Calculated properties

Crystal & Symmetry & Method & Result & measured \\
\hline
N3OY4 & R-3m & r2SCAN meta-GGA & density 5.94 g cm⁻³; atomization energy per atom 6.51 eV per atom; N(EF) 0.165 per eV per atom & - \\
O3Ti2 & Immm & r2SCAN meta-GGA & K0 181 GPa & O3Ti2 (α-Al2O3 type, R-3c): bulk modulus 207.63 GPa (296 K, adiabatic, Hill average of single-crystal constants, ultrasonic pulse) \\